## Ta2PtPd [Cmmm, No. 65], (001) biaxial strain, ε = +0.5%
PET-OMat-S (machine-learned potential) results
atomic volume: 16 A^3/atom

## Na2SrSbF [P4/mmm, No. 123], lattice parameters set to Na2SrBiF values
hybrid DFT (HSE06) results
calculated lowest direct band-gap energy E_dir: 1.635 eV

## Zr4PdHg [P4/mmm, No. 123]
BEEF-vdW results
density of electronic states g(E) within roughly 0.2 eV on either side of the Fermi level: 0.862 states/eV per atom
shear modulus (VRH average): 36.40 GPa
VRH-averaged elastic modulus E: 98.13 GPa
single-crystal elastic constant C11: 167.1 GPa
single-crystal elastic constant C12: 63.53 GPa
single-crystal elastic constant C13: 100.0 GPa

## Ga2Al2P3Sb [C2]
DFT (LDA) results
remark: without LO-TO splitting
ω_max(Γ): 439 cm-1